Computed values

According to GW (G0W0@r2SCAN), Y2WO6 in P212121, #19 has a calculated energy gap of 5.5 eV.
At the HSE06 hybrid DFT level, Sc2Te3 in R-3, #148 shows a calculated energy gap of 0.9 eV.
According to r2SCAN+rVV10, K4PuO4 in P-1, #2 has a calculated energy gap of 0.1 eV.
According to HSE06 hybrid DFT, Rh3TeBr7 in P3m1, #156 has a calculated energy gap of 2.1 eV.
At the r2SCAN+rVV10 level, Tl2PuSnSe4 in P2/m, #10 shows a calculated energy gap of 0.0 eV.
According to HSE06 hybrid DFT, Rb2CuMnSe4 in Fddd, #70 has a calculated energy gap of 0.3 eV.
At the HSE06 hybrid DFT level, PdRhF6 in P21/c, #14 shows a calculated energy gap of 1.7 eV.
At the HSE06 hybrid DFT level, cubic RbNiF3 in Pm-3m shows a calculated energy gap of 6.2 eV.
At the r2SCAN meta-GGA level, KNa3Pa4O12 in Im-3, #204 shows a calculated energy gap of 3.4 eV.
At the HSE06 hybrid DFT level, Ba3Fe3NbSi2O14 in P321, #150 shows a calculated energy gap of 4.0 eV.
At the HSE06 hybrid DFT level, ordered K0.5Li0.5F in P4/nmm, #129 shows a calculated energy gap of 8.9 eV.
According to r2SCAN meta-GGA, Ag2SeS3 in Cc has a calculated energy gap of 1.5 eV.